Simulation summary

With DFT-PBEsol, we obtain for the Co2PtNi4 (100) surface (space group Imm2) (3.8 Å thin film) a net spin moment of 1.05 μ_B/atom.
Calculations on the Ru2Co3Ni2 (11-20) surface (space group R3m) (5.1 Å thin film) with DFT (r2SCAN) yield a net spin moment of 1.35 μ_B/atom.
With HSE12, we obtain for the LiCrGe2O6 (010) surface (space group C2/c) (8.5 Å thin film) a net spin moment of 0.30 μ_B/atom.
With DFT (r2SCAN), we obtain for the MgPt2Ni (100) surface (space group I4/mmm) (7.8 Å thin film) a net spin moment of 0.32 μ_B/atom.
Calculations on the ScFeGe (100) surface (space group I4/mmm) (7.8 Å thin film) with hybrid DFT (HSE06) yield a net spin moment of 0.71 μ_B/atom.
With BEEF-vdW, we obtain for a film, in (010) orientation, of SrNiF4 (~7 Å thick, indexed on the ordered crystal's axes, outermost F replaced by Br) a net spin moment of 0.33 μ_B/atom.
Calculations on BaSrUNiO6 (space group F-43m) with DFT (r2SCAN) yield a net spin moment of 0.20 μ_B/atom.
Calculations on the (110) surface of Sc3HfCu2 (space group P4mm) (4.5 Å film) with DFT-PBEsol yield a net spin moment of 0.08 μ_B/atom.
With DFT-PBEsol, we obtain for Ni2MnGa (space group I4/mmm) a net spin moment of 1.01 μ_B/atom. When Ni2MnGa (Fm-3m) is measured, the saturation moment per atom is 1.05 μB.
With hybrid DFT (HSE06), we obtain for the ScRu2CoGa4 (11-20) surface (space group R-3m) (4.2 Å thin film) a net spin moment of 0.24 μ_B/atom.
Calculations on the (110) surface of Zr2TaFe (space group P4mm) (8.8 Å film) with DFT (r2SCAN) yield a net spin moment of 0.16 μ_B/atom.
Calculations on WFe5Al4 (space group P4/mmm) with DFT (r2SCAN) (remark: doubtful: it relaxed to a cell whose proportions differ from the given one's by over 8%) yield a net spin moment of 0.99 μ_B/atom.